Computed values

| Crystal | Space group | System | Theory | Remark | Result |
|---|---|---|---|---|---|
| Ga2Ti6C | P-62m | - | PBEsol | - | N(E) within ~0.4 eV of E_F 0.924 states/eV per atom |
| InY3La12 | P4/mmm | neutral V(La) (site 1 of 5), 32-atom host supercell | r2SCAN+D3(BJ) | doubtful: the cells may differ in a second way, such as a distortion that only some of them made, so their differences needn't come from the stated change | N(E) within ~0.4 eV of E_F 1.284 states/eV per atom |
| IrCr3 | Pm-3n | Al(Ir), 1 in every 8 substituted | HSE06 | - | N(E) within ~0.4 eV of E_F 0.736 states/eV per atom |
| Ge2Si5C5Sn2 | R3m | Pb substituting for Ge (site 2 of 2), 1 in 6 | rev-vdW-DF2 | - | N(E) within ~0.4 eV of E_F 0.150 states/eV per atom |
| Ga9ZnMg2 | P4/mmm | neutral Mg(i), 24-atom host supercell | HISS | - | N(E) within ~0.4 eV of E_F 0.253 states/eV per atom |
| Al2CuRh | Fm-3m | Sn(Al), 1 in every 16 substituted | LDA | - | N(E) within ~0.4 eV of E_F 0.367 states/eV per atom |
| La4SbAs2Te | P2/m | - | MVS | - | N(E) within ~0.4 eV of E_F 0.299 states/eV per atom |
| WMo3Cu2Al10 | Cmmm | - | r2SCAN | - | N(E) within ~0.4 eV of E_F 0.130 states/eV per atom |
| nickel aluminate | I4_1/amd | Mo(Al), 1 in every 8 substituted | LDA | doubtful | N(E) within ~0.4 eV of E_F 0.487 states/eV per atom; electron spin polarization in an energy window around E_F -98.24 %; total spin moment per cell 5 μB; largest local magnetic moment (spin contribution) 1.453 μB |
| NiYB4 | I4/mmm | Al(B) (3-fold site), 1 in every 16 substituted | r2SCAN | - | N(E) within ~0.4 eV of E_F 0.256 states/eV per atom |
| AgPt3La2Si4 | P-4m2 | neutral V(Si) (site 2 of 3), 40-atom host supercell | r2SCAN | - | N(E) within ~0.4 eV of E_F 0.448 states/eV per atom |
| Ir3NbSi2 | P4/mmm | - | GAM | - | N(E) within ~0.4 eV of E_F 0.638 states/eV per atom |
| AuNiV2 | P4/mmm | neutral Vac(Au), 32-atom host supercell | HSE06 | - | N(E) within ~0.4 eV of E_F 0.650 states/eV per atom |
| Ti2ZrN3 | P-3m1 | P(N) (site 4 of 4), 1 in every 24 substituted | HSE06 | - | N(E) within ~0.4 eV of E_F 0.301 states/eV per atom |
| GaCu3Ca2 | P6_3/mmc | - | r2SCAN+SOC | - | N(E) within ~0.4 eV of E_F 0.430 states/eV per atom |
| AgPd4Sc3 | R-3m | - | PBEsol | - | N(E) within ~0.4 eV of E_F 0.597 states/eV per atom |